Computed values

vacant O site in low-density amorphous InGaZnO4 (mass density 5.24 g/cm³), sample #7, 168 atoms | HSE06 + transition-state theory with r2SCAN prefactors (remark: a learned potential made the glass; not checked against measurements; corrected for the glass's own relaxation; a lower path may be missing) | log10 D (cm²/s) at 100 °C, E_F at the CBM, with trapping in charge state 0: -24.2 | log10 D (cm²/s) at 200 °C, E_F at the CBM, with trapping in charge state 0: -19.1 | log10 D (cm²/s) at 300 °C, E_F at the CBM, with trapping in charge state 0: -15.7 | log10 D (cm²/s) at 400 °C, E_F at the CBM, with trapping in charge state 0: -13.4